4H-carborundum, carbon-on-silicon antisite defect neighboring a fluorine-on-carbon substitution, 4H polytype, charge +2, spin 1/2, on the hexagonal site of Si and the quasi-cubic site of C, about Cs symmetry, nucleus: C with 1 C at 1.56 Å and 3 Si at 1.92 to 1.94 Å, 1.56 Å from the atom with the most spin, mean of 2 alike
functional: HSE
¹³C hyperfine A-tensor eigenvalue closest to zero: -18.4 MHz
intermediate-magnitude principal value of the ¹³C hyperfine tensor: -22.9 MHz
largest-magnitude principal value of the ¹³C hyperfine tensor: -24.8 MHz
core-polarization contribution to the ¹³C isotropic hyperfine coupling constant: 0.81 MHz

C [Fd-3m], Au on C's site, charge 0, spin 3/2, about Td symmetry, nucleus: C with 4 C at 1.52 to 1.54 Å, 5.07 Å from the atom with the most spin, mean of 12 alike
functional: HSE
¹³C hyperfine A-tensor eigenvalue closest to zero: 1.54 MHz
intermediate-magnitude principal value of the ¹³C hyperfine tensor: 1.64 MHz
largest-magnitude principal value of the ¹³C hyperfine tensor: 2.89 MHz
core-polarization contribution to the ¹³C isotropic hyperfine coupling constant: -0.31 MHz